DFT results

We ran ωB97M-V//ωB97X-D3(BJ) on the reactant-side complex (gas-phase ligand exchange, CuCl + SiH₂I₂ → CuI + SiH₂ClI) (2S+1 = 1) (remark: not checked against measurements) and found that its ΔH_298 with respect to the isolated reactants is -96.6 kJ mol⁻¹.

We ran PBEsol + Boltzmann transport on the Al termination of θ-CuAl₂(001) at an adsorbate coverage of one F atom per simulation cell (simulation cell covering 144 Å² of surface) (remark: the same calculation in r2SCAN missed its lab check on pure metals) and found that its non-specularity 1 − p of electron scattering (0 if specular) is 0.283, its resistivity size-effect coefficient per surface, Δρ × t, thick-film limit is 5.37 μΩ cm nm, its effective diffuse-scattering area per defect is 15.9 Å² and its Δ(ρt)/n_d with n_d in nm⁻² (clean surface as reference) is 3.02 μΩ cm nm.

We ran HSE06 on r²SCAN geometries on an In atom (bonded to 6 O; 3.75 Å from the defect) at an O vacancy holding two H (charge +2; as one H on metal and a hydroxyl; the missing O was bonded to 3 In; nearest metals In at 1.9 Å, In at 2.1 Å, In at 2.3 Å, In at 3.1 Å and Ga at 3.3 Å) in amorphous In-Ga-Zn oxide (In:Ga:Zn = 2:1:1) (remark: such values missed their lab check, which had only other elements; a learned potential made the glass) and found that its C_Q(¹¹⁵In) is 208 MHz.

We ran r²SCAN+rVV10 on wurtzite-type AlN with lutetium substituted on 8.33% of the cation sites ((0001) thin film under -1% biaxial strain, one quasirandom Al₄₄Lu₄N₄₈ supercell) and found that its average effective coordination number of Al is 4.0, its mean Al bond length is 1.888 Å, its average effective coordination number of Lu is 4.0, its mean Lu bond length is 2.125 Å, its average effective coordination number of N is 3.9 and its mean N bond length is 1.896 Å.

We ran r2SCAN on a substrate-free layer, 0.87 nm thick, parallel to the (111) plane of TiSi₂ (titanium silicide) in Fddd, no. 70 (a < b < c, 14 atomic layers thick, both surfaces Si-terminated, cut 0.28 Å above the next Si plane) (remark: not checked against measurements; partly reconstructed from the ideal cut) and found that its excess energy with respect to bulk at 0 K with diamond-cubic silicon as the reference for surplus atoms is 0.400 eV per atom and its nominal-area surface energy γ (0 K, excess atoms at the chemical potential of bulk Si in the diamond structure) is 1.99 J/m².

We ran HSE06 (partly with r²SCAN force constants) + T-matrix and Boltzmann transport on Sc on Si's site in 4H-SiC in P63mc (4H polytype, quasi-cubic (k) Si site, charge -1, no free-carrier scattering, averaged over directions) (remark: the same calculation in r2SCAN missed its lab check on dopants that give free carriers; the defect's scattering is probably a little low; from a small supercell, whose images affect the defect strongly) and found that its lattice thermal conductivity (LTC) with 1 × 10^17 defects/cm^3 at T = 300 K is 470 W/(m K), its k_L (300 K, defect conc. 1e18 cm⁻³) is 455 W/(m K), its lattice thermal conductivity at 300 K for a defect concentration of 1 × 10¹⁹ cm⁻³ is 377 W/(m K), its lattice thermal conductivity (LTC) with 1 × 10^20 defects/cm^3 at T = 300 K is 223 W/(m K) and its lattice thermal conductivity (LTC) with 1 × 10^21 defects/cm^3 at T = 300 K is 96.7 W/(m K).

When C₅H₁₀NO₂⁺ = C₅H₉NO₂ + H⁺ in aqueous solution (ligand, in any protonation state: L-prolinate) is calculated with PBE0-D3(BJ)/SMD//B3LYP-D4 with 12 explicit outer waters (remark: the method's mean absolute error on like measurements is 1.6 log units), the acid dissociation constant (pKa) at 25 °C is -0.3.

We ran RPBE at r²SCAN's lattice on B on Si's site next to B on Si's site in alpha-quartz SiO2 in P3221 (charge -1, C1 symmetry, local vibrational mode: the 2nd highest of 3, shared by the defect's B and B, in a phonon gap) (remark: its lab check passed, but had no case like this; may lie within the host's longitudinal optical band) and found that its harmonic frequency is 871 cm-1.

When the reaction Al(CH3)(Cp)* → Al(Cp)* + CH3* on Al-terminated RuAl(100) is calculated with harmonic transition-state theory on r²SCAN+rVV10//rev-vdW-DF2 (remark: the same calculation in rev-vdW-DF2 missed its lab check on barriers; the saddle has no imaginary mode on a rigid slab), the log10 k_fwd (s⁻¹) at 200 °C is 6.9, the log10 k_fwd (s⁻¹) at 300 °C is 8.0, the log10 k_fwd (s⁻¹) at 400 °C is 8.8 and the log10 of the site-normalized backward rate constant in s⁻¹ at unit coverages, 300 °C is 12.3.

When the gas-phase dissociative electron attachment e⁻ + La(iPr-fmd) → La⁻ + iPr-fmd (iPr-fmd: N,N'-diisopropylformamidinato) is calculated with B2GP-PLYP-D3(BJ)//ωB97X-D3(BJ) (remark: not checked against measurements; a ground state's spin is unsure; an atom's spin-orbit lowering may be too small), the reaction threshold energy from thermochemistry at 0 K is 4.44 eV.

When an O atom (neighbours Ga at 1.85 Å (which has 4 O), Zn at 1.94 Å (3 O), Zn at 2.02 Å (4 O), Zn at 2.09 Å (3 O); 2.77 Å from the defect) at an O vacancy (charge +1; the missing O was bonded to 4 Zn; nearest metals Zn at 1.9 Å, Zn at 1.9 Å, Zn at 2.1 Å, Zn at 2.8 Å and Ga at 3.3 Å) in Ga-Zn-O in the amorphous phase (Ga:Zn at. ratio 1:1) is calculated with r2SCAN (remark: a learned potential made the glass; this form is never the stable one in HSE06), the local s spin magnetization inside the PAW sphere is 0.008 electrons and the atomic p spin population (PAW sphere) is 0.059 electrons.

When *Ta(CH₃)₃Cl₂ + *Al(CH₃)₃ → *Al(CH₃)₃Cl + *Ta(CH₃)₃Cl on Al-terminated Al₃Ta(110) is calculated with harmonic transition-state theory on RPBE//rev-vdW-DF2 (remark: an adsorbed state has a lower form, perhaps behind a barrier; DFT didn't follow the whole path), the log10 of the forward rate constant in site⁻¹ s⁻¹ at 200 °C and unit coverages is 2.6, the log10 of the forward rate constant in site⁻¹ s⁻¹ at 300 °C and unit coverages is 4.1 and the log10 of the forward rate constant in site⁻¹ s⁻¹ at 400 °C and unit coverages is 5.2.

When Si substituting for Mo at the coincidence interface of tetragonal MoSi2(110) with Ta-terminated WC-type TaN(0001) (one antisite atom per 0.71 nm², matched at 4:9 surface cells, rotated by 0.1°, TaN strained by 2.8% and 2.5%) is calculated with RPBE (remark: the same calculation in r2SCAN missed its lab check; an idealized interface, with no sites tried inside the TaN; the conductor would break within itself first), the Rice–Wang change in the work of separation per antisite atom on the MoSi₂ fracture surface (negative if embrittling) is -0.43 eV.

When substitutional Cr on the Ga site (Cr_Ga) in ZnInGaO₄ (zinc indium gallium oxide) in R3m, no. 160 is calculated with r2SCAN, the shortest Cr–O separation, defect charge 0 is 1.92 Å and the off-centre displacement of the Cr atom at charge 0 is 0.04 Å.

When Ge (Fd-3m) with Al on 0.781% of the Ge sites (3.4×10²⁰ cm⁻³) (periodic array of neutral dopants, at the undoped r2SCAN lattice, no spin-orbit coupling, conduction band edge taken at L) is calculated with TASK on r²SCAN geometries (remark: not checked against measurements), the energy of the lowest split conduction-band-edge level in the doped crystal relative to the undoped edge is 0.019 eV, the lowest-sublevel spectral weight of the split conduction band minimum (CBM) is 75 %, the shift of the second-lowest split CBM level upon doping is 0.093 eV and the spectral weight of the second-lowest CBM-derived level is 20 %.

We ran optB88-vdW//rev-vdW-DF2 on the surface reaction CHCCH(a) → CHC(a) + CH(a) over Si-terminated IrSi(011) (axes b < a < c) (remark: not checked against measurements) and found that its reaction energy E_rxn, non-interacting separate adsorbates is 0.94 eV.

When interstitial H near the interface of amorphous HfO2 on amorphous In3GaZn2O8 (6.2 Å into the amorphous HfO2 from interface 2, bonded to 1 O at charge +1, bonded to 3 Hf at charge -1, Fermi level at the VBM of amorphous In3GaZn2O8, against H2 molecules) is calculated with HISS (remark: one site in one model; not checked against measurements), the ΔE_f, charge state +1 is -3.82 eV and the ΔE_f, charge state -1 is 5.15 eV.

We ran r²SCAN + Landauer transport on Mn substituting for Ni at the Σ3 (112)[1-10] symmetric tilt grain boundary in CsCl-type NiAl (1.24 solute atoms per nm²) (remark: this method missed its lab check on pure metals' clean boundaries; what a magnetic solute adds depends strongly on the functional; may not be converged) and found that its change in specific resistance relative to the clean grain boundary is 0.141 fΩ m², its specific resistance is 0.432 fΩ m², its electron reflection coefficient R (mean) is 31.2 % and its area-normalised Landauer conductance, G/A is 0.7212 ×10¹⁵ S/m².

We ran ωB97X-D3(BJ) on gaseous SiH2MeCl⁺ (doublet, cation of: chloro(methyl)silane) and found that its angle subtended at Si by two H atoms is 121 deg.

We ran ωB97M-V/SMD//B3LYP-D4 on the aqueous cleavage of the Si-C bond of Si(CH2SiH3)2F-CH2SiH3 (a cluster model of SiC or SiCO) by F⁻ (3 further explicit waters, etchant at 1 mol/L, associative path) (remark: this method missed its lab check) and found that its electronic energy change on forming the reactant complex from the isolated reactants is -27.0 kJ mol⁻¹, its E_el(TS1, Si-F formation) − E_el(separated reactants) is -30.1 kJ mol⁻¹, its electronic energy ΔE of the addition intermediate referenced to the free reactants is -40.2 kJ mol⁻¹, its electronic energy at the second saddle point (breaking Si···C bond, 2 transfers of H) with the separated reactants taken as zero is 94.8 kJ mol⁻¹ and its electronic energy of the post-reaction complex with respect to the separated reactants is -127.2 kJ mol⁻¹.

We ran rev-vdW-DF2 on BH_ads on ruthenium (101̄5) (remark: this method missed its lab check) and found that its formation energy referenced to gas-phase BH₃ and H₂ is -2.27 eV.

When a Ga atom (bonded to 4 O; 3.09 Å from the defect) at interstitial H (charge -1; as H on metal; nearest metals Ga at 1.6 Å, Zn at 1.9 Å, Zn at 2.6 Å, Ga at 2.7 Å and Ga at 3.1 Å) in a-InGaZnO (In:Ga:Zn = 1:3:6) is calculated with r2SCAN (remark: such values missed their lab check; a learned potential made the glass; usually not the lowest form at this charge; the sign means little, as η is near 1), the quadrupole interaction constant C_Q of the ⁷¹Ga nucleus is -9.7 MHz and the quadrupole asymmetry parameter η is 0.91.

We ran HSE06 ΔSCF on an N atom (bonded to 3 Si at 1.71 to 1.83 Å; 3.4 Å from the defect's centre; 0.4 Å into the amorphous SiO2 from the interface) at a Si dangling bond (backed by three Si) (charge -1; 1.0 Å into the Si from the interface) in a stack of SiO₂/Si(001) system with nitrogen incorporation (remark: atoms' shifts narrowly missed their lab check; one small model of the interface) and found that its E_B(N 1s) relative to the Si VBM, calibrated with one experimental line is 396.87 eV.

When the reaction N-H* + Ru(tmm)(CO)3 → N-Ru(CO)3(tmm·H)* (with one of the surface's NH2 pulled off it and onto the Ru in the product's settled form, so that the unit has no bond to the surface; Ru(tmm)(CO)3 = tricarbonyl(trimethylenemethane)ruthenium) on AlN(0001) slab in which three of every four top aluminum atoms carry NH₂ and the fourth carries NH₃ (1.00 nm² slab cell, gas phase at 10 Pa) is calculated with transition-state theory on r²SCAN+rVV10 (remark: this method missed its lab check on sticking probabilities; a lower path may exist; a product has no bond to the surface, and might desorb; other bonds change too; the polar slab has an unscreened field; the product can fall back, so it assumes a further step that takes 1 s; with estimated vibrations), the log10 of the net rate per site in s⁻¹ at 150 °C, for this reaction in the absence of competing ones is -30.4, the log10 of the net rate per site in s⁻¹ at 250 °C, for this reaction in the absence of competing ones is -27.0, the log10 of the net rate per site in s⁻¹ at 350 °C, for this reaction in the absence of competing ones is -24.7 and the log10 of the net rate per site in s⁻¹ at 450 °C, for this reaction in the absence of competing ones is -23.1.